First-principles data

crystal  space group  case  functional  remark  result
the aqueous conversion of [Ru(C3H6NO2)(H2O)4]²⁺ (octahedral, doublet, ligand bound by 1 amine N and 1 carboxyl O) to [Ru(C3H7NO2)(OH)(H2O)4]²⁺ (octahedral, doublet, ligand bound by 1 carboxyl O, protonated at amine N)  -  balanced by liquid water; ligand, in any protonation state: β-alaninate  PBE0-D3(BJ)/SMD//B3LYP-D4 with no outer waters  not checked against measurements  standard Gibbs energy change at 25 °C 14.6 kJ/mol
gas-phase reaction HfCpCl3 + cyclo[CH2SiH2CH2SiH2] → Hf(CH2SiH2CH2SiH2Cl)CpCl2  -  second reactant: a molecular model of a carbosilane ring of two Si; surface modeled: a low-k organosilicate  ωB97X-D3(BJ)  -  reaction entropy at 298 K and 1 bar -174.8 J/(mol K); zero-point contribution to the reaction enthalpy 3.9 kJ/mol
gaseous NiO⁺  -  quartet, cation of: nickel monoxide  ωB97M-V//ωB97X-D3(BJ)  the doublet is spin-contaminated, so the true gap may differ much  electronic energy of the doublet relative to the quartet 0.42 eV
otherwise H-terminated Si(110)  -  band of the Ge-H stretch of GeH3 bonded to Si (mixed with the Si-H stretch of SiH bonded to three Si; one mode per cell) at the reacting site before the step GeH3* → GeH* + H2(g) (at two bonded surface atoms (Si-GeH3 and Si-H)), 1.3 nm² per periodic cell  r²SCAN+rVV10  -  harmonic wavenumber 2177 cm-1; anharmonic wavenumber (Morse estimate) 2099 cm-1; harmonic wavenumber with D in place of H 1560 cm-1
a-InGaZnO (In:Ga:Zn = 2:1:1) with one O atom replaced by F  -  on a host O site, original nearest neighbours Zn (1.91 Å), Zn (1.95 Å), In (2.18 Å) and In (2.28 Å)  HISS  a learned potential made the glass; not checked against measurements; one site in one model; includes a lasting rearrangement of the glass  transition level below conduction band (+1/-1) -0.85 eV
amorphous SiO₂ film surface with an areal OH density of 4.1/nm²  -  reaction O-H* + Ru(dmpd)2 → O-Ru(dmpd)* + Hdmpd (Ru(dmpd)2 = bis(2,4-dimethylpentadienyl)ruthenium) at a full inhibitor layer of bis(dimethylamino)dimethylsilane (bound by SiMe2(NMe2)2 + H* → SiC4H12N* + C2H7N; 2.1 per nm²), in-plane cell area 1.45 nm²  ωB97M-V//r²SCAN+rVV10  not checked against measurements; one patch of a glass that a learned potential made; the slab has a lower form  reaction energy (from the separated reactants to the adsorbed products) 0.38 eV
Y3ReB7  Cmcm  r2SCAN structure, axes a < c < b  LAK  -  ballistic conductance per area (across the (001) plane) 0.169 ×10¹⁵ S/m²; ballistic conductance per area (across the (100) plane) 0.257 ×10¹⁵ S/m²; ballistic conductance per area (across the (010) plane) 0.169 ×10¹⁵ S/m²; ballistic conductance per area (across the (110) plane) 0.254 ×10¹⁵ S/m²; ballistic conductance per area (across the (101) plane) 0.250 ×10¹⁵ S/m²; ballistic conductance per area (across the (011) plane) 0.170 ×10¹⁵ S/m²
gas-phase reaction TeH(hmds) → Te + SiMe3(NHSiMe3)  -  hmds: bis(trimethylsilyl)amido  r²SCAN-D4//PBE0-D3(BJ)  not checked against measurements; the products need a change of spin  activation enthalpy at 298 K (one step) 128.5 kJ/mol
amorphous MoO₃ with 4.1 OH/nm² (model of the native oxide on Mo)  -  reaction O-H* + Ru(tmm)(CO)3 → O-Ru(CO)3(tmm·H)* (Ru(tmm)(CO)3 = tricarbonyl(trimethylenemethane)ruthenium) at a full inhibitor layer of (dimethylamino)trimethylsilane (bound by SiMe3(NMe2) + H* → SiC3H9* + C2H7N; 2.7 per nm²), less one molecule per cell,, in-plane cell area 1.46 nm², pressure of the gas 10 Pa  transition-state theory on r²SCAN+rVV10  not checked against measurements; a structure isn't fully relaxed; from a constrained structure, not a true saddle; one patch of a glass that a learned potential made; with estimated vibrations  Arrhenius activation energy of the reaction from the adsorbed state (250 °C) 0.69 eV; log10 of the prefactor of the reaction from the adsorbed state in s⁻¹ (250 °C) 13.2; log10 of the rate constant of the reaction from the adsorbed state in s⁻¹ (250 °C) 6.5; log10 of the forward rate per site in s⁻¹, ignoring the reverse reaction (250 °C) 0.7
amorphous In-Ga-Zn oxide (In:Ga:Zn = 1:1:4)  -  O atom (bonded to 1 Ga and 2 Zn; 3.62 Å from the defect) at interstitial H (charge +1; as a hydroxyl; nearest metals Ga at 2.5 Å, Zn at 2.5 Å, Zn at 2.5 Å, Zn at 2.6 Å and Zn at 2.9 Å)  LAK on r²SCAN geometries  such values missed their lab check; a learned potential made the glass  quadrupole coupling C_Q of ¹⁷O 5.14 MHz
LaRu2Ge2  I4/mmm  r2SCAN structure  HSE06 + Boltzmann transport with a constant mean free path  the same calculation in r2SCAN missed its lab check; so anisotropic that a polycrystal's value can lie far from the mean  apparent carrier density from the size of the mean Hall coefficient at 295 K 2.73 ×10²² cm⁻³; Hall mobility at 295 K per nm of mean free path 1.25 cm²/(V s)
Ru(0001) surface with a 1/4 ML p(2×2) oxygen adlayer in hcp hollow sites  -  C atom (bonded to 2 H, C and Ru) of intact adsorbed RuCpEt(CO)2, at a coverage of 0.99/nm²  r²SCAN ΔSCF on r²SCAN+rVV10 geometries  its lab check passed, but had no case like this; at best metastable, as a reacted form is lower  core-level C 1s binding energy (from the Fermi level, calibrated to one measured line) 283.42 eV